Calculated properties

Compound & Functional & Remark & Hole barrier [eV] \\
\hline
amorphous Si$_{0.7}$Hf$_{0.3}$O$_{1.71}$N$_{0.19}$–4H-SiC interface & r2SCAN with hybrid band edges & a learned potential made the glass & 2.18 \\
amorphous Nb$_{0.8}$Zr$_{0.2}$O$_{2.4}$–4H-SiC interface & r2SCAN with hybrid band edges & a learned potential made the glass & 2.27 \\
amorphous SiO$_{0.44}$N$_{1.04}$–gallium nitride interface & r2SCAN with hybrid band edges & a learned potential made the glass & 0.0750 \\
AlCr on amorphous HfSiO4 & r2SCAN with HSE06 band edges & a learned potential made the glass; doubtful & 4.91 \\
Al3Au on amorphous SiO2 & r2SCAN with HSE06 band edges & a learned potential made the glass; doubtful & 5.07 \\
AgRe gate electrode on amorphous zirconia & r2SCAN with HSE06 band edges & a learned potential made the glass; doubtful & 3.90 \\
Ta$_{3}$Sb gate electrode on amorphous hafnium oxide & r2SCAN with HSE06 band edges & a learned potential made the glass; doubtful & 3.81 \\
amorphous Ca$_{0.5}$Zr$_{0.5}$O$_{1.09}$N$_{0.27}$–4H-SiC interface & r2SCAN with hybrid band edges & a learned potential made the glass & 1.39 \\
Co$_{3}$Ba gate electrode on amorphous alumina & r2SCAN with HSE06 band edges & a learned potential made the glass; doubtful & 5.13 \\
VSi on amorphous Al2O3 & r2SCAN with HSE06 band edges & a learned potential made the glass; doubtful & 4.13 \\
TiTc (100) deposited on bismuth trifluoride (010) & r2SCAN+rVV10 with HSE06 band edges & this method failed a lab check: a barrier's change between two metals on one substrate & 4.38 \\
Co$_{3}$Fe gate electrode on amorphous zirconia & r2SCAN with HSE06 band edges & a learned potential made the glass; doubtful & 3.62 \\
HfMg gate electrode on amorphous silica & r2SCAN with HSE06 band edges & a learned potential made the glass; doubtful & 5.88 \\
Hf$_{3}$Nb gate electrode on amorphous zirconia & r2SCAN with HSE06 band edges & a learned potential made the glass; doubtful & 4.22 \\
Zr3Ni on amorphous HfO2 & r2SCAN with HSE06 band edges & a learned potential made the glass; doubtful & 4.37 \\
Ni$_{3}$Pt gate electrode on amorphous hafnium oxide & r2SCAN with HSE06 band edges & a learned potential made the glass; doubtful & 3.33 \\
Tl3Ti on amorphous HfO2 & r2SCAN with HSE06 band edges & a learned potential made the glass; doubtful & 4.18 \\
Pm-3m YAg(111) on R-3m Bi2GeTe4(0001) & r2SCAN+rVV10 with HSE06 band edges & this method failed a lab check: a barrier's change between two metals on one substrate & 0.475 \\
monolayer PbI2 on VN(100) & r2SCAN+rVV10 with HSE06 band edges & this method failed a lab check: a barrier's change between two contacts, against spectra & 2.90 \\
amorphous Al$_{0.8}$B$_{0.2}$O$_{1.5}$–gallium nitride interface & r2SCAN with hybrid band edges & a learned potential made the glass & 1.37 \\
amorphous Al$_{2}$Ba$_{2}$O$_{5}$–4H-SiC interface & r2SCAN with hybrid band edges & a learned potential made the glass & 1.64 \\
gold (111) deposited on lead selenide (111) & r2SCAN+rVV10 with HSE06 band edges & this method failed a lab check: a barrier's change between two metals on one substrate & -0.00214 \\
zinc gate electrode on amorphous zirconia & r2SCAN with HSE06 band edges & a learned potential made the glass; doubtful & 3.90 \\
Ir$_{3}$Zr gate electrode on amorphous alumina & r2SCAN with HSE06 band edges & a learned potential made the glass; doubtful & 4.02 \\